Computed values

formula & case & theory & remark & result \\
\hline
the aqueous oxidation of the Si-Si bond of SiH2(OH)-SiH3 (a cluster model of silicon) by H2O2 with HF & 3 further explicit waters, etchant at 1 mol/L, its parts already together, multistep oxidation & LC-ωPBE-D3(BJ)/SMD//B3LYP-D4 & this method missed its lab check; the change with temperature is unreliable & log10 of the Eyring rate per bond in s⁻¹ (80 °C, 1 mol/L of preassociated etchant) -6.0 \\
breaking of the Sc-O bond of Sc(OH)$_2$(H$_2$O)-OSi(OH)$_3$ by water in aqueous solution (a model cluster for scandium silicate) & microsolvated by 3 additional waters, hydrolysis in pure water & LC-ωPBE-D3(BJ)/SMD//B3LYP-D4 & this method missed its lab check; the change with temperature is unreliable; the metal has fewer neighbors than in many solids, so may react far more easily than its film; the metal may hold too few waters; ωB97M-V's barriers on metals are below measured ones; forms with a further bridge, which can be much lower, were left out & log10 of the Eyring rate per bond in s⁻¹ (80 °C, in pure water) 4.7; log10 of the Eyring rate per bond in s⁻¹ (160 °C, in pure water) 5.9 \\
aqueous cleavage of the Si-O bond of Si(OH)3-OAs(OH)2 (a cluster model of arsenic-doped oxide) by HO2⁻ (keeping its O-O bond) & associative attack at 1 molar etchant, with 3 more water molecules included explicitly & PBE0-D3(BJ)/SMD//B3LYP-D4 & this method missed its lab check; the change with temperature is unreliable & log10 of the Eyring rate per bond in s⁻¹ (80 °C, 1 mol/L of etchant) 5.4 \\
the aqueous cleavage of the Si-Si bond of SiH(OSiH3)(SiH3)-SiH3 (a cluster model of silicon's native oxide) by NH2O⁻ & 3 further explicit waters, etchant at 1 mol/L, associative path & r2SCAN-D4/SMD//B3LYP-D4 & this method missed its lab check; the change with temperature is unreliable & log10 of the Eyring rate per bond in s⁻¹ (80 °C, 1 mol/L of etchant) 4.9 \\
reaction of H$_3$PO$_4$ with SiF$_3$–OSiH$_3$ (model compound for SiO$_2$) that cleaves the Si–O linkage in aqueous solution & associative attack at 1 molar etchant, with 2 more water molecules included explicitly & PBE0-D3(BJ)/SMD//B3LYP-D4 & this method missed its lab check; the change with temperature is unreliable & log10 of the Eyring rate per bond in s⁻¹ (80 °C, 1 mol/L of etchant) 3.3; log10 of the Eyring rate per bond in s⁻¹ (160 °C, 1 mol/L of etchant) 3.3 \\
the aqueous cleavage of the Ga-O bond of Ga(OH)2(H2O)-OSi(OH)3 (a cluster model of a silicate of Ga) by F⁻ & 3 further explicit waters, etchant at 1 mol/L, a path on which the metal first binds the new group & r2SCAN-D4/SMD//B3LYP-D4 & this method missed its lab check; the change with temperature is unreliable; the metal has fewer neighbors than in many solids, so may react far more easily than its film; the metal may hold too few waters; ωB97M-V's barriers on metals are below measured ones; forms with a further bridge, which can be much lower, were left out & log10 of the Eyring rate per bond in s⁻¹ (80 °C, 1 mol/L of etchant) 7.0 \\
F⁻-induced scission of the Si-Br bond of the halogen-etched Si model cluster Si(SiH$_3$)$_3$-Br in water & associative attack at 1 molar etchant, with 3 more water molecules included explicitly & r2SCAN-D4/SMD//B3LYP-D4 & this method missed its lab check; the change with temperature is unreliable; rough, as its top isn't a saddle & log10 of the Eyring rate per bond in s⁻¹ (80 °C, 1 mol/L of etchant) 6.0 \\
wet etching of the B-O bond of [B(OH)$_3$-OSiH$_3$]⁻ by HF (cluster model of borosilicate glass) & explicit solvation by 3 extra waters, 1 molar etchant, dissociative channel & DLPNO-CCSD(T)/CBS//B3LYP-D4 plus ωB97M-V/SMD solvation & this method missed its lab check; the change with temperature is unreliable & log10 of the Eyring rate per bond in s⁻¹ (80 °C, 1 mol/L of etchant) 7.5 \\